Q: What does ωB97X-D3(BJ) give for the gas-phase reaction WCl5 + Si(OH)(NH2)3 → W(OSi(NH2)3)Cl4 + HCl (second reactant: a molecular model of a silanol on nitride; surface modeled: silicon nitride) (remark: the new group bends back onto the metal, which a surface may not allow)?
A: The r_W–O (new bond in product 1) is 1.86 Å, the BO_Mayer(W–O) of the new bond in product 1 is 1.15 and the net atomic charge of W in the first product by Hirshfeld partitioning is 0.55 e.